alpha-cristobalite SiO<sub>2</sub> (101) surface, single silanol coverage 4.9 /nm², reaction O-Ru(C5H5)* + N2H4 → O-Ru(NHNH2)* + CpH (co-reactant's ligand exchange; following O-H* + RuCp2 → O-Ru(C5H5)* + CpH; the grafted Ru is bonded to one O and one OH of the surface), 1.63 nm² surface cell by ωB97M-V//r2SCAN+rVV10 (remark: r2SCAN+rVV10 missed its lab check on barriers; a spin crossing wasn't calculated) -> energy barrier from a local minimum to a saddle point, largest along the path 1.78 eV, E<sub>TS</sub> relative to separated reactants 0.29 eV